First-principles data

[DFT (r2SCAN)] Sr2NiPt3Al4 (P-4m2, tetragonal), (101) facet, top layer 2 Sr, then PtAl: work function = 2.15 eV
[r2SCAN with HSE06 band edges] MgScGaO4 (Imma, orthorhombic), Pr-on-Sc substitution: unpaired electrons outside 4f shells (charge +1) = 1, unpaired electrons outside 4f shells (charge 0) = 0.00
[DFT (r2SCAN)] thorium heptaphosphide (P212121, orthorhombic), (010) facet, top layer a half-occupied layer of P, then P: surface energy = 0.75 J/m²
[r2SCAN+rVV10 with HSE06 band edges] SrLaSbTe (R3m, rhombohedral), Sr vacancy, in the growth limit that most favours this defect: formation energy with Fermi level at valence band top (charge +4) = 2.69 eV, formation energy with Fermi level at valence band top (charge +3) = 2.23 eV, formation energy with Fermi level at valence band top (charge +2) = 1.93 eV, formation energy with Fermi level at valence band top (charge +1) = 2.66 eV, formation energy with Fermi level at valence band top (charge 0) = 2.98 eV, formation energy with Fermi level at valence band top (charge -2) = 3.19 eV